compound  symmetry  case  theory  remark  result
CsIn₂Te₄  C2/m, #12  -  r2SCAN+rVV10  -  formation energy from the elements -0.6 eV/atom
CoGe₂Rh  Pmn2₁, #31  -  r2SCAN meta-GGA  -  volume per atom 14 Å³ per atom
Be2GeSiN4  I-42m  -  r2SCAN meta-GGA  -  formation energy from the elements -1.1 eV/atom
FeO₄V  Cmcm, #63  (1 1 2)-oriented surface  r2SCAN+U  -  γ_surf 0.7 J/m²
Cl₃Ga  C2/m, #12  -  r2SCAN meta-GGA  -  electron density-of-states effective mass 0.68 mₑ; density of states effective mass of holes mdh 8.91 mₑ; closest approach in energy of the next band to the lowest conduction band in the vicinity of the CBM 0.22 eV; effective electron mass mn* in the direction of lowest mass 0.63 mₑ; m*e along the heaviest axis 0.76 mₑ; energy separation between the CBM and the opposite-spin conduction band edge 0.00 eV
B₂Ir₃SiZr₃  P-62m, #189  (11-21)-oriented surface  r2SCAN meta-GGA  -  γ_surf 2.2 J/m²
TaNb5HgBi  Cmcm  -  r2SCAN meta-GGA  -  rigidity modulus 31 GPa; elastic modulus 86 GPa
W35C37  Amm2  -  r2SCAN meta-GGA  -  rigidity modulus 271 GPa; elastic modulus 658 GPa
CsPd₅SnTe₂  P4/mmm, #123  -  r2SCAN+rVV10  -  calculated density 8.36 g/cm3; signed distance to the hull of all other phases (positive above) -9 meV per atom; cohesive energy per atom 4.12 eV/atom; density of states at the Fermi energy 0.36 per eV per atom
LaMoS₁₂Ta₃W₂  P2₁/m, #11  gap: HSE06, wavelength: 343, thickness: 500  HSE06 (with r2SCAN's spin-orbit coupling added)  -  calculated band-gap energy (incl. SOC) 1.31 eV; calculated band gap indirectness with SOC (E_dir − Eg) 0.01 eV
BaCdH₄  Pnma, #62  (2 1 1)-oriented surface  r2SCAN meta-GGA  perhaps lowered by a distortion  γ_surf 0.3 J/m²
IrPRh  F-43m, #216  slab: large  r2SCAN meta-GGA  +0.71 eV and +0.90 eV on other faces  E_ads(H) − E_ads(S) (r2SCAN) 1.72 eV